Calculated properties

Formula  Symmetry  Case  Method  Remark  Result
Ge  -  nearest-neighbor Oᵢ–N_Ge pair, total magnetic moment 0 μB for q = +1 and 1 μB for q = 0  DD-r²SCAN  -  generalised configuration coordinate offset ΔQ between the +1 and 0 charge states 5.86 amu^½ Å; ΔR_max between charge states +1 and 0 0.55 Å
bixbyite In2O3  Ia-3  vacancy of In next to a vacancy of O, on the In site with 6 O neighbours at a mean 2.19 Å, net spin 2 μB at charge +3 and 1 μB at charge +2  HISS  the same atoms are lower as another defect  generalised configuration coordinate offset ΔQ between the +3 and +2 charge states 3.07 amu^½ Å; ΔR_max between charge states +3 and +2 0.17 Å
monoclinic Ga₂O₃  -  Mo_Ga, at the Ga site with 6 O neighbors (average distance 2.00 Å), spin moment 2 μB in the +1 charge state and 3 μB in the 0 charge state  HISS  -  generalised configuration coordinate offset ΔQ between the +1 and 0 charge states 1.47 amu^½ Å; ΔR_max between charge states +1 and 0 0.11 Å
4H-SiC  No. 186  nearest-neighbor V_Si–Cl_C pair, hexagonal C site plus cubic (k) Si site, M(q = 0) = 1 μ_B, M(q = -1) = 0 μ_B  DFT-r2SCAN  -  generalised configuration coordinate offset ΔQ between the 0 and -1 charge states 0.75 amu^½ Å; ΔR_max between charge states 0 and -1 0.07 Å
MgO  -  V_O, total magnetic moment 0 μB for q = +2 and 1 μB for q = +1  DD-r²SCAN  -  generalised configuration coordinate offset ΔQ between the +2 and +1 charge states 1.44 amu^½ Å; ΔR_max between charge states +2 and +1 0.10 Å
InGaZnO₄  No. 10  nearest-neighbor V_Ga–Zn_Ga pair, ordered cations, spin moment of 0 μB in the -2 charge state and 1 μB in the -3 charge state, with the -2 state in a metastable geometry  DFT-HSE06  one charge is never the lowest (negative U); may be a broken-symmetry spin state; the pair isn't bound at some charges  generalised configuration coordinate offset ΔQ between the -2 and -3 charge states 4.50 amu^½ Å; ΔR_max between charge states -2 and -3 0.32 Å
Si  -  complex formed by the vanadium interstitial and substitutional Au, total magnetic moment 1 μB for q = +1 and 2 μB for q = 0  HISS  may be a broken-symmetry spin state  generalised configuration coordinate offset ΔQ between the +1 and 0 charge states 1.84 amu^½ Å; ΔR_max between charge states +1 and 0 0.10 Å
GaAs  -  nearest-neighbor V_As–Se_As pair, total magnetic moment 1 μB for q = +1 and 0 μB for q = 0  DFT-r2SCAN  one charge is never the lowest (negative U)  generalised configuration coordinate offset ΔQ between the +1 and 0 charge states 10.53 amu^½ Å; ΔR_max between charge states +1 and 0 0.85 Å
rutile GeO2  P42/mnm  Ag on Ge's site, net spin 1 μB at charge 0 and 2 μB at charge -1  DFT-HSE06  -  generalised configuration coordinate offset ΔQ between the 0 and -1 charge states 1.10 amu^½ Å; ΔR_max between charge states 0 and -1 0.09 Å
HfZrO4  Pc  Ti on Hf's site, net spin 0 μB at charge 0 and 1 μB at charge -1  DFT-HSE06  -  generalised configuration coordinate offset ΔQ between the 0 and -1 charge states 1.95 amu^½ Å; ΔR_max between charge states 0 and -1 0.17 Å
alpha-quartz SiO2  P3221  vacancy of O next to interstitial H, net spin 0 μB at charge +1 and 1 μB at charge 0  DFT-r2SCAN  one charge is never the lowest (negative U)  generalised configuration coordinate offset ΔQ between the +1 and 0 charge states 9.18 amu^½ Å; ΔR_max between charge states +1 and 0 0.81 Å
2H-WSe2  P63/mmc  Ti on W's site, net spin 0 μB at charge 0 and 1 μB at charge -1  DD-r²SCAN  the spin is unsure  generalised configuration coordinate offset ΔQ between the 0 and -1 charge states 0.46 amu^½ Å; ΔR_max between charge states 0 and -1 0.01 Å
GaN  -  nearest-neighbor Li_Ga–Al_Ga pair, total magnetic moment 3 μB for q = +1 and 2 μB for q = 0  HISS  the same atoms are lower as another defect; the spin is unsure  generalised configuration coordinate offset ΔQ between the +1 and 0 charge states 1.96 amu^½ Å; ΔR_max between charge states +1 and 0 0.16 Å
monoclinic ZrO2  P21/c  Pd on Zr's site, net spin 1 μB at charge -1 and 0 μB at charge -2, in a metastable form at charge -2  DFT-r2SCAN  a lower electronic state was found  generalised configuration coordinate offset ΔQ between the -1 and -2 charge states 2.08 amu^½ Å; ΔR_max between charge states -1 and -2 0.26 Å